First-principles data

## LiMnRuO6 (C2)
r2SCAN results
net magnetic moment μ: 0.00 μB/atom

## Ti3Bi (Pm-3n)
r2SCAN results
imaginary dielectric function ε2 (interband only) at 0.5 eV: 53
imaginary dielectric function ε2 (interband only) at 0.75 eV: 49
imaginary dielectric function ε2 (interband only) at 1 eV: 44
imaginary dielectric function ε2 (interband only) at 1.25 eV: 31
imaginary dielectric function ε2 (interband only) at 1.5 eV: 31
imaginary dielectric function ε2 (interband only) at 2 eV: 22

## Sc2Pt4AlSi (Amm2)
r2SCAN results
free-carrier plasma frequency: 3.59 eV
root mean square (RMS) electron velocity on the Fermi surface: 5.28 ×10⁵ m/s
resistivity–mean free path product (ρλ): 22.0 ×10⁻¹⁶ Ω m²
minimum plasma energy ħω_p: 2.16 eV
largest principal value of ωp: 5.01 eV
resistivity–mean free path product along the best axis: 11.9 ×10⁻¹⁶ Ω m²

## NiRh4Pt7 (P-3m1)
r2SCAN results
site-projected magnetic moment of Ni: 1.10 Bohr magnetons

## NaLiRuCl6 (P-31c)
r2SCAN results
electron mass m* in the basal (ab) plane: 20 m0
effective mass of electrons along the crystallographic c axis: 14 m0

## TmPdZn (P-62m)
r2SCAN results
imaginary dielectric function ε2 (interband only) at 0.5 eV: 125
imaginary dielectric function ε2 (interband only) at 0.75 eV: 78
imaginary dielectric function ε2 (interband only) at 1 eV: 35
imaginary dielectric function ε2 (interband only) at 1.25 eV: 28
imaginary dielectric function ε2 (interband only) at 1.5 eV: 18
imaginary dielectric function ε2 (interband only) at 2 eV: 11

## La8Si3Te4S (R-3m)
r²SCAN+rVV10 results
free-carrier plasma frequency: 2.93 eV
root mean square (RMS) electron velocity on the Fermi surface: 5.78 ×10⁵ m/s
resistivity–mean free path product (ρλ): 33.4 ×10⁻¹⁶ Ω m²
minimum plasma energy ħω_p: 2.73 eV
largest principal value of ωp: 3.03 eV
resistivity–mean free path product along the best axis: 31.9 ×10⁻¹⁶ Ω m²

## K2SnAs2O6 (P-3m1)
r2SCAN results
distance to the convex hull: 32 meV per atom
cohesive energy of the solid: 4.21 eV per atom
mass density: 4.27 g/cc
ΔHf (incl. SOC): -1.688 eV per atom

## Y3Ni2Rh2Si4 (Immm)
r2SCAN results
g(EF): 0.42 per eV per atom

## CsCaAsO4 (P2_1/m)
r2SCAN results
As–O nearest-neighbor distance: 1.69 Å
Ca–O nearest-neighbor distance: 2.35 Å
Cs–O nearest-neighbor distance: 2.93 Å

## Li3InBr6 (C2/c)
HSE06 results
computed direct band gap: 3.98 eV
computed Eg (with SOC): 3.84 eV

## Zr2PdZn3 (Fmmm)
r2SCAN results
shortest Zn–Zn bond length: 2.55 Å
Pd–Zn nearest-neighbor distance: 2.61 Å
shortest Zr–Zr bond length: 2.83 Å

## Mg6Sn2Ge (Immm)
r2SCAN results
m*_DOS (electrons): 0.52 m0
effective density of states in the conduction band at 300 K: 9.3e+18 cm^-3
gap to the next-higher conduction band: 0.01 eV
hole effective mass mp*: 0.29 m0
hole DOS effective mass: 0.75 m0
VB effective density of states at 300 K: 1.6e+19 cm^-3

## CdIn4Sb4Se (R3m)
HSE06 results
computed band gap: 0.32 eV

## NiP (Cmc2_1)
r2SCAN results
average Bader volume per Ni atom: 10.0 Å3
average Bader volume per P atom: 14.4 Å3

## Cs3Sm2BiTe6 (C2/m)
r²SCAN+rVV10 results
remark: 4f levels left out
distance to the convex hull: 5 meV per atom
mass density: 5.75 g/cc
ΔHf (incl. SOC): -1.335 eV per atom